Calculated properties

1. ordered CdS0.5Se0.5 in #156, point defect S_i×, relative to the pure elements, supercell of 36 atoms: GGA-PBEsol defect formation energy 1.19 eV
2. Sc6CdIn in #187, point defect Cd_i×, relative to the pure elements, supercell of 24 atoms: PET-MAD-S 1.6 (machine-learned potential) defect formation energy 2.18 eV
3. WSiC2 in #156, point defect V_C× (next to 1 Si and 3 W), relative to the pure elements, supercell of 36 atoms: GGA-PBEsol defect formation energy 0.20 eV
4. ordered Ga0.75Al0.25N in #215, point defect Ga_Al×, relative to the pure elements, supercell of 32 atoms: LDA (remark: doubtful: it includes the strain energy of another functional's geometry) defect formation energy 1.85 eV
5. InGaAs2 in P3m1, neutral As vacancy (site 6 of 6), 36-atom cell, from the pure elements: MACE-MPA-0 (machine-learned potential) defect formation energy 2.55 eV
6. Nb3S4 in #176, point defect He_i×, S-rich environment, 28 atoms per supercell: MACE-MPA-0 (machine-learned potential) defect formation energy -0.23 eV
7. YSc3In2N6 in #25, point defect V_Sc× (site 3 of 3), relative to the pure elements, supercell of 24 atoms: SevenNet-l3i5+D3(BJ) (machine-learned potential) defect formation energy 7.53 eV
8. Ta3NbC3Si in #71, point defect V_Ta× (next to 5 C and 1 Si), relative to the pure elements, supercell of 32 atoms: r²SCAN defect formation energy 1.28 eV
9. MgHgZnTe3 in #156, point defect Te_Zn×, relative to the pure elements, supercell of 24 atoms: GGA-PBEsol (remark: doubtful) defect formation energy 2.19 eV
10. 2H-molybdenum disulphide, point defect V_Mo×, S-rich environment, 24 atoms per supercell: rev-vdW-DF2 defect formation energy 3.61 eV
11. PtPdGeSi in #6, point defect V_Ge× (next to 4 Pd, 2 Pt and 2 Si), relative to the pure elements, supercell of 32 atoms: LDA defect formation energy 1.15 eV
12. TaNbAsP in #44, point defect As_P×, relative to the pure elements, supercell of 36 atoms: GGA-PBE (remark: doubtful: it includes the strain energy of another functional's geometry) defect formation energy 1.01 eV
13. Pb2HfTiO6 in Pmm2, neutral Pb interstitial, 30-atom cell, from the pure elements: GGA-PBEsol defect formation energy 6.51 eV
14. VGe3 in #223, point defect Vac_Ge×, Ge-rich environment, 32 atoms per supercell: LDA (remark: doubtful: it includes the strain energy of another functional's geometry) defect formation energy -0.38 eV
15. w-BN in P63mc, neutral N vacancy, 36-atom cell, B-rich: SevenNet-0 (machine-learned potential) defect formation energy 3.90 eV
16. ordered WSe1.75Te0.25 in #156, point defect V_Se× (site 5 of 7), relative to the pure elements, supercell of 36 atoms: rev-vdW-DF2 (remark: doubtful: it includes the strain energy of another functional's geometry) defect formation energy 2.87 eV